First-principles data

1. amorphous SiO2 with 4.1 OH per nm², reaction OH* + AcOH → OAc* + H2O (AcOH = acetic acid), 1.45 nm² cell, gas at 10 Pa: transition-state theory on optB88-vdW//r2SCAN+rVV10 (remark: not checked against measurements; one patch of a glass that a learned potential made; the slab has a lower form) k$_{B}$ T² d ln k$_{des}$/dT for the gaseous product at 250 °C 0.49 eV, log10 of the desorption rate constant of the gaseous product in s⁻¹ at 250 °C 10.8
2. non-crystalline Si$_{3}$N$_{4}$ with 4.3 surface NH$_{2}$ and 4.3 surface NH per square nanometer, reaction N-H* + MoCp2H2 → N-MoH2(C5H5)* + CpH (MoCp2H2 = bis(cyclopentadienyl)dihydridomolybdenum), 10 Pa gas pressure, 1.16 nm² cell: transition-state theory on ωB97M-V//r2SCAN+rVV10 (remark: not checked against measurements; its edge-sharing tetrahedra may be unusually reactive; one patch of a glass that a learned potential made; the slab has a lower form) k$_{B}$ T² d ln k$_{des}$/dT for the gaseous product at 250 °C 0.88 eV, log10 of the desorption rate constant of the gaseous product in s⁻¹ at 250 °C 10.3
3. amorphous HfO2 with 6.7 OH per nm², reaction [C2H3O2]* + Ru(tmm)(CO)3 → [C2H3O2]Ru(tmm)(CO)2* + CO (Ru(tmm)(CO)3 = tricarbonyl(trimethylenemethane)ruthenium) at a full inhibitor layer of acetic acid (bound by AcOH + OH* → C2H3O2* + H2O; 6.7 per nm²), less one molecule per cell,, 1.19 nm² cell, gas at 10 Pa: transition-state theory on ωB97M-V//r2SCAN+rVV10 (remark: not checked against measurements; one patch of a glass that a learned potential made; with estimated vibrations) k$_{B}$ T² d ln k$_{des}$/dT for the gaseous product at 250 °C 0.17 eV, log10 of the desorption rate constant of the gaseous product in s⁻¹ at 250 °C 12.2
4. amorphous MoO$_{3}$ with 4.1 × 10¹⁴ OH/cm² (model of Mo native oxide), reaction C3H9OSi* + H2O → C3H10OSi + OH* at a full inhibitor layer of (dimethylamino)trimethylsilane (bound by SiMe3(NMe2) + H* → SiC3H9* + C2H7N; 2.7 per nm²), 10 Pa gas pressure, 1.46 nm² cell: transition-state theory on ωB97M-V//r2SCAN+rVV10 (remark: r2SCAN+rVV10 missed its lab check on layers' densities and losses; one patch of a glass that a learned potential made) k$_{B}$ T² d ln k$_{des}$/dT for the gaseous product at 250 °C 0.69 eV, log10 of the desorption rate constant of the gaseous product in s⁻¹ at 250 °C 12.1
5. a-Ta$_{2}$O$_{5}$ with an OH site density of 4.7 sites/nm², reaction C5H7O2* + H2O → Hacac + OH* at a full inhibitor layer of acetylacetone (enol) (bound by Hacac + OH* → C5H7O2* + H2O; 3.1 per nm²), 10 Pa gas pressure, 1.27 nm² cell: transition-state theory on HSE06-D3(BJ)//r2SCAN+rVV10 (remark: r2SCAN+rVV10 missed its lab check on layers' densities and losses; one patch of a glass that a learned potential made; the slab has a lower form; with estimated vibrations) k$_{B}$ T² d ln k$_{des}$/dT for the gaseous product at 250 °C 1.30 eV, log10 of the desorption rate constant of the gaseous product in s⁻¹ at 250 °C 7.1
6. a-Al$_{2}$O$_{3}$ with an OH site density of 7.2 sites/nm², reaction OH* + PhPO3H2 → C6H6O3P* + H2O (PhPO3H2 = phenylphosphonic acid), 10 Pa gas pressure, 1.11 nm² cell: transition-state theory on rev-vdW-DF2//r2SCAN+rVV10 (remark: not checked against measurements; one patch of a glass that a learned potential made; the slab has a lower form; with estimated vibrations) k$_{B}$ T² d ln k$_{des}$/dT for the gaseous product at 250 °C 0.92 eV, log10 of the desorption rate constant of the gaseous product in s⁻¹ at 250 °C 7.6
7. clean molybdenum (110) surface, reaction [O]* + Ru(tmm)(CO)3 → [O]Ru(tmm)(CO)2* + CO (Ru(tmm)(CO)3 = tricarbonyl(trimethylenemethane)ruthenium) at a full inhibitor layer of acetic acid (bound by AcOH → C2H3O* + O* + ½ H2; 3.9 per nm²), less one molecule per cell,, 10 Pa gas pressure, 1.54 nm² cell: transition-state theory on optB88-vdW//r2SCAN+rVV10 (remark: not checked against measurements; with estimated vibrations) k$_{B}$ T² d ln k$_{des}$/dT for the gaseous product at 250 °C 1.77 eV, log10 of the desorption rate constant of the gaseous product in s⁻¹ at 250 °C -0.7
8. a-TiO$_{2}$ with an OH site density of 4.1 sites/nm², reaction O-H* + Ru(EtCp)2 → O-Ru(EtCp)* + EtCpH (Ru(EtCp)2 = bis(ethylcyclopentadienyl)ruthenium) at a full inhibitor layer of aniline (bound by aniline + OH* → C6H6N* + H2O; 2.7 per nm²), less one molecule per cell,, 10 Pa gas pressure, 1.46 nm² cell: transition-state theory on r2SCAN+rVV10 (remark: not checked against measurements; one patch of a glass that a learned potential made; the separated products may be too high; with estimated vibrations) k$_{B}$ T² d ln k$_{des}$/dT for the gaseous product at 250 °C 0.96 eV, log10 A (s⁻¹) for desorption of the gaseous product at 250 °C 18.3, log10 of the desorption rate constant of the gaseous product in s⁻¹ at 250 °C 9.0
9. 4H-SiC(0001) with 1 ML of OH (one atop each surface Si), reaction O-H* + HfCl4 → O-HfCl3* + HCl, 10 Pa gas pressure, 0.98 nm² cell: transition-state theory on rev-vdW-DF2//r2SCAN+rVV10 (remark: not checked against measurements; on the hexagonally stacked one of this polytype's two terraces; with estimated vibrations) k$_{B}$ T² d ln k$_{des}$/dT for the gaseous product at 250 °C 0.27 eV, log10 of the desorption rate constant of the gaseous product in s⁻¹ at 250 °C 12.0
10. GaN(0001) with 3/4 ML OH and 1/4 ML H$_{2}$O on the top-layer Ga atoms, reaction OH* + aniline → NHPh* + H2O, 10 Pa gas pressure, 1.05 nm² cell: transition-state theory on HSE06-D3(BJ)//r2SCAN+rVV10 (remark: not checked against measurements; other bonds change too; the polar slab has an unscreened field; the slab has a lower form) k$_{B}$ T² d ln k$_{des}$/dT for the gaseous product at 250 °C 0.63 eV, log10 of the desorption rate constant of the gaseous product in s⁻¹ at 250 °C 10.5
11. clean copper (111) surface, reaction C4H4N* + H2O → pyrrole + OH* at a full inhibitor layer of pyrrole (bound by pyrrole → C4H4N* + ½ H2; 4.0 per nm²), 10 Pa gas pressure, 1.48 nm² cell: transition-state theory on rev-vdW-DF2//r2SCAN+rVV10 (remark: r2SCAN+rVV10 missed its lab check on layers' densities and losses; other bonds change too) k$_{B}$ T² d ln k$_{des}$/dT for the gaseous product at 250 °C 0.81 eV, log10 of the desorption rate constant of the gaseous product in s⁻¹ at 250 °C 10.2
12. amorphous WO3 with 4.1 OH per nm² (a model of tungsten's native oxide), reaction C4H9S* + H2O → BuSH + OH* at a full inhibitor layer of butanethiol (bound by BuSH + OH* → C4H9S* + H2O; 4.1 per nm²), 1.46 nm² cell, gas at 10 Pa: transition-state theory on ωB97M-V//r2SCAN+rVV10 (remark: r2SCAN+rVV10 missed its lab check on layers' densities and losses; one patch of a glass that a learned potential made; with estimated vibrations) k$_{B}$ T² d ln k$_{des}$/dT for the gaseous product at 250 °C 0.45 eV, log10 of the desorption rate constant of the gaseous product in s⁻¹ at 250 °C 12.1